Calculated properties

ordered ZnTe<sub>0.2</sub>Se<sub>0.8</sub> [I-4, #82] by the study of doping limits (r²SCAN+rVV10, against HSE06's band edges) -> n-type pinning energy below the CBM 0.05 eV, p-type doping limit above the VBM -0.30 eV